Relaxed structures from a DFT study of the etch step (*Ge)3GeBr + HBr(g) → (*Ge)2GeBr2 + *GeH (HBr breaking the Ge-Ge back bond) on Ge(111), with one H on each top Ge atom

They can include metastable forms, forms that only their symmetry keeps from distorting, and reference structures, such as a clean host or a free molecule. Many lattices were held, and may come from another functional. Learned potentials proposed many of the starting structures, and made any amorphous part.

A slab (2 Br, 54 Ge and 18 H atoms), relaxed in r2SCAN+rVV10 with the first 27 atoms held:
74
Lattice="11.9997 0 0 -5.9999 10.3921 0 0 0 27.5" pbc="T T F"
H 0 0 6
H 4 0 6
H 8 0 6
H -2 3.464 6
H 2 3.464 6
H 6 3.464 6
H -4 6.928 6
H 0 6.928 6
H 4 6.928 6
Ge 0 0 7.541
Ge 4 0 7.541
Ge 8 0 7.541
Ge -2 3.464 7.541
Ge 2 3.464 7.541
Ge 6 3.464 7.541
Ge -4 6.928 7.541
Ge 0 6.928 7.541
Ge 4 6.928 7.541
Ge 0 2.309 8.358
Ge 4 2.309 8.358
Ge 8 2.309 8.358
Ge -2 5.773 8.358
Ge 2 5.773 8.358
Ge 6 5.773 8.358
Ge -4 9.237 8.358
Ge 0 9.237 8.358
Ge 4 9.237 8.358
Ge -0.003 2.305 10.798
Ge 3.997 2.305 10.791
Ge 8.002 2.305 10.797
Ge -1.997 5.771 10.795
Ge 1.999 5.774 10.794
Ge 6.005 5.771 10.795
Ge -3.994 9.239 10.794
Ge -0.002 9.242 10.794
Ge 4.003 9.242 10.8
Ge 2 1.154 11.618
Ge 5.999 1.158 11.615
Ge 10 1.154 11.635
Ge 0.003 4.615 11.615
Ge 4.002 4.615 11.602
Ge 8.005 4.614 11.613
Ge -1.995 8.08 11.611
Ge 2.001 8.085 11.608
Ge 6.006 8.082 11.61
Ge 4.003 4.588 14.046
Ge 2.003 1.156 14.059
Ge 5.999 1.156 14.058
Ge 10.001 1.15 14.084
Ge -0.001 4.617 14.059
Ge 8.005 4.615 14.055
Ge -1.994 8.085 14.053
Ge 1.977 8.099 14.054
Ge 6.038 8.096 14.057
Ge 4.008 6.927 14.736
Ge 4.002 0 14.849
Ge -3.98 6.918 14.849
Ge 0.01 0.003 14.858
Ge 7.995 0.004 14.86
Ge -1.998 3.462 14.86
Ge 1.998 3.463 14.853
Ge 6.009 3.464 14.855
Ge 0 6.924 14.852
H -1.996 3.472 16.408
H 2.012 3.458 16.4
H 6.003 3.464 16.402
H -3.974 6.926 16.397
H 0.002 6.934 16.399
H -5.958 10.376 16.403
H -1.997 10.387 16.398
H 1.969 10.377 16.405
Br 4.014 6.882 17.116
H 4.004 9.169 18.076
Br 10.016 0.036 18.771

A slab (2 Br, 54 Ge and 18 H atoms), relaxed in r2SCAN+rVV10 with the first 27 atoms held:
74
Lattice="11.9997 0 0 -5.9999 10.3921 0 0 0 27.5" pbc="T T F"
H 0 0 6
H 4 0 6
H 8 0 6
H -2 3.464 6
H 2 3.464 6
H 6 3.464 6
H -4 6.928 6
H 0 6.928 6
H 4 6.928 6
Ge 0 0 7.541
Ge 4 0 7.541
Ge 8 0 7.541
Ge -2 3.464 7.541
Ge 2 3.464 7.541
Ge 6 3.464 7.541
Ge -4 6.928 7.541
Ge 0 6.928 7.541
Ge 4 6.928 7.541
Ge 0 2.309 8.358
Ge 4 2.309 8.358
Ge 8 2.309 8.358
Ge -2 5.773 8.358
Ge 2 5.773 8.358
Ge 6 5.773 8.358
Ge -4 9.237 8.358
Ge 0 9.237 8.358
Ge 4 9.237 8.358
Ge -0.002 2.312 10.798
Ge 3.999 2.307 10.792
Ge 8.004 2.307 10.796
Ge -1.999 5.773 10.796
Ge 1.999 5.773 10.795
Ge 6.003 5.771 10.796
Ge -3.995 9.241 10.794
Ge -0.005 9.24 10.793
Ge 4.001 9.242 10.796
Ge 2.001 1.158 11.615
Ge 6.001 1.156 11.611
Ge 10.003 1.154 11.63
Ge 0.003 4.619 11.621
Ge 4.002 4.616 11.612
Ge 8.004 4.615 11.616
Ge -1.999 8.081 11.618
Ge 1.999 8.083 11.604
Ge 6.004 8.083 11.603
Ge 1.968 8.095 14.049
Ge 6.031 8.1 14.049
Ge 10 1.148 14.078
Ge 2.005 1.156 14.056
Ge 5.999 1.153 14.051
Ge -0.002 4.614 14.066
Ge 4.002 4.589 14.061
Ge 8.002 4.617 14.059
Ge -1.999 8.084 14.063
Ge 4.003 6.935 14.738
Ge 4.003 0.001 14.849
Ge 0.011 0.005 14.855
Ge 7.993 0 14.854
Ge 1.996 3.46 14.86
Ge 6.01 3.458 14.855
Ge 9.998 3.46 14.857
Ge -3.994 6.922 14.855
Ge -0.005 6.92 14.858
H 4.009 0.002 16.397
H 6.01 3.449 16.403
H -1.999 3.466 16.406
H 2.007 3.453 16.407
H -3.997 6.927 16.403
H 0.006 6.932 16.406
H -5.956 10.379 16.4
H 1.965 10.377 16.398
Br 4.01 6.944 17.119
H 4.006 9.261 18.054
Br 9.992 0.131 18.74

A slab (2 Br, 54 Ge and 18 H atoms), relaxed in r2SCAN+rVV10 with the first 27 atoms held:
74
Lattice="11.9997 0 0 -5.9999 10.3921 0 0 0 27.5" pbc="T T F"
H 0 0 6
H 4 0 6
H 8 0 6
H -2 3.464 6
H 2 3.464 6
H 6 3.464 6
H -4 6.928 6
H 0 6.928 6
H 4 6.928 6
Ge 0 0 7.541
Ge 4 0 7.541
Ge 8 0 7.541
Ge -2 3.464 7.541
Ge 2 3.464 7.541
Ge 6 3.464 7.541
Ge -4 6.928 7.541
Ge 0 6.928 7.541
Ge 4 6.928 7.541
Ge 0 2.309 8.358
Ge 4 2.309 8.358
Ge 8 2.309 8.358
Ge -2 5.773 8.358
Ge 2 5.773 8.358
Ge 6 5.773 8.358
Ge -4 9.237 8.358
Ge 0 9.237 8.358
Ge 4 9.237 8.358
Ge 0.002 2.311 10.797
Ge 4 2.305 10.795
Ge 7.998 2.307 10.793
Ge -1.998 5.774 10.796
Ge 1.998 5.773 10.795
Ge 6.002 5.773 10.794
Ge -3.993 9.243 10.796
Ge -0.003 9.241 10.795
Ge 4.002 9.238 10.795
Ge 2.001 1.158 11.625
Ge 6.001 1.154 11.623
Ge 10 1.155 11.61
Ge 0.002 4.619 11.623
Ge 4.001 4.617 11.607
Ge 8.003 4.615 11.607
Ge -1.997 8.082 11.621
Ge 2 8.083 11.608
Ge 6.007 8.084 11.607
Ge 8.002 4.615 14.047
Ge 2.002 1.156 14.069
Ge 6 1.15 14.066
Ge 10 1.155 14.051
Ge 0.003 4.617 14.068
Ge 4.005 4.59 14.053
Ge -1.998 8.083 14.065
Ge 1.978 8.095 14.056
Ge 6.038 8.102 14.053
Ge 4.014 6.931 14.737
Ge 9.999 3.462 14.847
Ge -0.003 0.011 14.854
Ge 8.007 0.004 14.854
Ge 2.001 3.464 14.862
Ge 6.012 3.46 14.851
Ge -3.988 6.914 14.852
Ge -0.001 6.923 14.86
Ge -1.999 10.39 14.858
H 11.988 0.016 16.399
H 2.017 3.464 16.409
H 6.009 3.464 16.399
H 9.996 3.457 16.396
H 0.005 6.934 16.408
H 8.015 6.896 16.396
H -1.994 10.386 16.406
H 2.009 10.386 16.401
Br 4.031 6.929 17.118
H 6.05 8.092 18.036
Br -4.85 8.71 18.725

A slab (2 Br, 54 Ge and 18 H atoms), relaxed in r2SCAN+rVV10 with the first 27 atoms held:
74
Lattice="11.9997 0 0 -5.9999 10.3921 0 0 0 27.5" pbc="T T F"
H 0 0 6
H 4 0 6
H 8 0 6
H -2 3.464 6
H 2 3.464 6
H 6 3.464 6
H -4 6.928 6
H 0 6.928 6
H 4 6.928 6
Ge 0 0 7.541
Ge 4 0 7.541
Ge 8 0 7.541
Ge -2 3.464 7.541
Ge 2 3.464 7.541
Ge 6 3.464 7.541
Ge -4 6.928 7.541
Ge 0 6.928 7.541
Ge 4 6.928 7.541
Ge 0 2.309 8.358
Ge 4 2.309 8.358
Ge 8 2.309 8.358
Ge -2 5.773 8.358
Ge 2 5.773 8.358
Ge 6 5.773 8.358
Ge -4 9.237 8.358
Ge 0 9.237 8.358
Ge 4 9.237 8.358
Ge -0.037 9.261 10.739
Ge 0.009 2.305 10.795
Ge 8.018 2.309 10.793
Ge 3.99 2.351 10.816
Ge -1.991 5.758 10.792
Ge 2.01 5.78 10.805
Ge 6.016 5.767 10.826
Ge -4.034 9.228 10.816
Ge 4.003 9.226 10.805
Ge 5.999 1.16 11.546
Ge -2.001 8.08 11.547
Ge 1.945 8.117 11.515
Ge 10.017 1.143 11.618
Ge 2.009 1.152 11.624
Ge 0.019 4.611 11.616
Ge 8.02 4.607 11.647
Ge 4.017 4.663 11.72
Ge 5.976 8.05 11.72
Ge 1.933 8.125 13.919
Ge 6.056 1.088 13.953
Ge -1.903 8.068 13.955
Ge 2.054 1.126 14.066
Ge 10.053 1.122 14.062
Ge 0.053 4.585 14.06
Ge 8.057 4.587 14.097
H 3.271 7.362 14.108
Ge 4.08 4.526 14.221
Ge 6.129 8.062 14.221
Ge 0.049 6.9 14.804
Ge -1.927 10.351 14.796
Ge 2.039 10.371 14.804
Ge 0.056 0.003 14.908
Ge 6.106 3.316 14.854
Ge -1.937 3.427 14.858
Ge 2.026 3.417 14.907
Ge -3.81 6.912 14.852
Ge 4.626 6.572 15.538
H -0.006 6.974 16.344
H -1.887 10.329 16.344
H 1.948 10.38 16.344
H 6.154 3.087 16.376
H -1.928 3.424 16.406
H -3.594 6.982 16.375
H 0.05 0.078 16.454
H 1.957 3.384 16.453
Br 3.037 7.493 17.023
Br 5.976 5.79 17.345
